Computed values

Y2CaF8 [Fmm2] by DFT (r2SCAN) => Ca-site V_zz 1.37 ×10²¹ V/m², (V_xx − V_yy)/V_zz at the Ca site 0.59, Ca NQCC (absolute value) 1.35 MHz, highest NQR transition frequency for Ca 0.279 MHz, Y-site V_zz -1.17 ×10²¹ V/m², (V_xx − V_yy)/V_zz at the Y site 0.79
Ru3MnV4 [P4/mmm] by DFT (r2SCAN) => Mn-site V_zz 0.03 ×10²¹ V/m²
LaMg2GeN [Cmcm] by DFT (r2SCAN) => N-site V_zz -1.10 ×10²¹ V/m², (V_xx − V_yy)/V_zz at the N site 0.46, N NQCC (absolute value) 0.545 MHz, highest NQR transition frequency for N 0.472 MHz
Ga6Pt3Y [P21/m] by DFT (r2SCAN) => Y-site V_zz 3.51 ×10²¹ V/m², (V_xx − V_yy)/V_zz at the Y site 0.32
Fe2ZrSi2 [I4/mmm] by DFT (r2SCAN) => Zr-site V_zz 1.02 ×10²¹ V/m², (V_xx − V_yy)/V_zz at the Zr site 0.00, Zr NQCC (absolute value) 4.33 MHz, highest NQR transition frequency for Zr 1.30 MHz, Fe-site V_zz 1.48 ×10²¹ V/m², (V_xx − V_yy)/V_zz at the Fe site 0.00
Na2UO5B [Cmcm] by r2SCAN+U => Na-site V_zz -1.17 ×10²¹ V/m², (V_xx − V_yy)/V_zz at the Na site 0.95, Na NQCC (absolute value) 2.93 MHz, highest NQR transition frequency for Na 1.67 MHz, B-site V_zz 2.51 ×10²¹ V/m², (V_xx − V_yy)/V_zz at the B site 0.06
AuLa4SeS2 [P2/m] by r2SCAN+rVV10 => Se-site V_zz 1.74 ×10²¹ V/m², (V_xx − V_yy)/V_zz at the Se site 0.82
Ti5B2P [I4/mcm] by DFT (r2SCAN) => B-site V_zz 0.32 ×10²¹ V/m², (V_xx − V_yy)/V_zz at the B site 0.68, B NQCC (absolute value) 0.312 MHz, highest NQR transition frequency for B 0.167 MHz, P-site V_zz 2.63 ×10²¹ V/m², (V_xx − V_yy)/V_zz at the P site 0.00
ZnTbRbTe3 [Cmcm] by r2SCAN+rVV10 => Rb-site V_zz 0.36 ×10²¹ V/m², (V_xx − V_yy)/V_zz at the Rb site 0.71, Rb NQCC (absolute value) 1.15 MHz, highest NQR transition frequency for Rb 0.622 MHz, Zn-site V_zz -2.73 ×10²¹ V/m², (V_xx − V_yy)/V_zz at the Zn site 0.59
EuSnF7 [P21/c] by DFT (r2SCAN) => Sn-site V_zz -1.24 ×10²¹ V/m², (V_xx − V_yy)/V_zz at the Sn site 0.22
MoCs3Se3 [C2/m] by r2SCAN+rVV10 => Mo-site V_zz -3.12 ×10²¹ V/m², (V_xx − V_yy)/V_zz at the Mo site 0.33, Mo NQCC (absolute value) 1.66 MHz, highest NQR transition frequency for Mo 0.487 MHz
C18H14O [P-1] by r2SCAN+rVV10 => O-site V_zz -19.0 ×10²¹ V/m², (V_xx − V_yy)/V_zz at the O site 0.36, O NQCC (absolute value) 11.7 MHz, highest NQR transition frequency for O 3.44 MHz
anti-Ruddlesden-Popper Ca4Sb2O [I4/mmm] by r2SCAN+rVV10 => Sb-site V_zz -2.89 ×10²¹ V/m², (V_xx − V_yy)/V_zz at the Sb site 0.00, Sb NQCC (absolute value) 37.9 MHz, highest NQR transition frequency for Sb 11.4 MHz, O-site V_zz 3.24 ×10²¹ V/m², (V_xx − V_yy)/V_zz at the O site 0.00
Pd2Pt3Zn2 [C2/m] by DFT (r2SCAN) => Pd-site V_zz -2.29 ×10²¹ V/m², (V_xx − V_yy)/V_zz at the Pd site 0.20, Pd NQCC (absolute value) 36.5 MHz, highest NQR transition frequency for Pd 10.9 MHz, Zn-site V_zz 2.46 ×10²¹ V/m², (V_xx − V_yy)/V_zz at the Zn site 0.45
Ga3Pd2Sr4 [C2/m] by DFT (r2SCAN) => Pd-site V_zz 7.06 ×10²¹ V/m², (V_xx − V_yy)/V_zz at the Pd site 0.37, Pd NQCC (absolute value) 113 MHz, highest NQR transition frequency for Pd 33.0 MHz
NaLuP2S6 [P-1] by DFT (r2SCAN) => Na-site V_zz 0.57 ×10²¹ V/m², (V_xx − V_yy)/V_zz at the Na site 0.60, Na NQCC (absolute value) 1.43 MHz, highest NQR transition frequency for Na 0.758 MHz, Lu-site V_zz 11.2 ×10²¹ V/m², (V_xx − V_yy)/V_zz at the Lu site 0.89
PtPd9Y2 [P4/mmm] by DFT (r2SCAN) => Y-site V_zz 0.00 ×10²¹ V/m²
Ni14PtCu [Amm2] by DFT (r2SCAN) => Cu-site V_zz -1.46 ×10²¹ V/m², (V_xx − V_yy)/V_zz at the Cu site 0.57, Cu NQCC (absolute value) 7.74 MHz, highest NQR transition frequency for Cu 4.08 MHz
Zn3Pt4Y2 [Cmce] by DFT (r2SCAN) => Y-site V_zz 3.06 ×10²¹ V/m², (V_xx − V_yy)/V_zz at the Y site 0.67
Ga4Au3La [P4/mmm] by DFT (r2SCAN) => La-site V_zz 10.8 ×10²¹ V/m², (V_xx − V_yy)/V_zz at the La site 0.00, La NQCC (absolute value) 53.9 MHz, highest NQR transition frequency for La 11.6 MHz, Ga-site V_zz -2.60 ×10²¹ V/m², (V_xx − V_yy)/V_zz at the Ga site 0.16
Ba2Au3Zn4Ga [P-4m2] by DFT (r2SCAN) => Ba-site V_zz 0.72 ×10²¹ V/m², (V_xx − V_yy)/V_zz at the Ba site 0.73, Ba NQCC (absolute value) 4.14 MHz, highest NQR transition frequency for Ba 2.24 MHz, Ga-site V_zz -5.54 ×10²¹ V/m², (V_xx − V_yy)/V_zz at the Ga site 0.00
HoGdO2Se [P3m1] by DFT (r2SCAN) => Gd-site V_zz -0.58 ×10²¹ V/m², (V_xx − V_yy)/V_zz at the Gd site 0.02, Gd NQCC (absolute value) 17.7 MHz, highest NQR transition frequency for Gd 8.87 MHz, Se-site V_zz 6.07 ×10²¹ V/m², (V_xx − V_yy)/V_zz at the Se site 0.00
Fe10Cr2Y [Immm] by DFT (r2SCAN) => Y-site V_zz 2.75 ×10²¹ V/m², (V_xx − V_yy)/V_zz at the Y site 0.29, Cr-site V_zz -1.93 ×10²¹ V/m², (V_xx − V_yy)/V_zz at the Cr site 0.43, Cr NQCC (absolute value) 7.01 MHz, highest NQR transition frequency for Cr 3.61 MHz
GdTa3O9 [Pnma] by DFT (r2SCAN) => Gd-site V_zz 18.6 ×10²¹ V/m², (V_xx − V_yy)/V_zz at the Gd site 0.65, Gd NQCC (absolute value) 572 MHz, highest NQR transition frequency for Gd 306 MHz